[DFT (r2SCAN)] a-InGaZnO4 model prepared by cooling at 3 K/ps, O atom (bonded to 2 In, 1 Ga and 1 Zn; 2.97 Å from the defect) at an O vacancy holding one H (charge -1; as H on metal; the missing O was bonded to 2 In and 1 Ga; nearest metals Ga at 1.7 Å, In at 1.8 Å, In at 2.2 Å, Ga at 3.3 Å and Zn at 3.5 Å) (remark: not checked against measurements; a learned potential made the glass; it may ionize in a larger cell; metals trap two of the electrons, and in HSE06 such forms are almost never as stable as charge +1; without the cell's charged background, about 0.2 eV higher per unit of positive charge; with the core hole its sign may differ): O 1s binding energy shift in the initial-state approximation, relative to the O mean in the pristine film = -0.10 eV, defect-induced initial-state shift in the O 1s binding energy of the same atom = -0.17 eV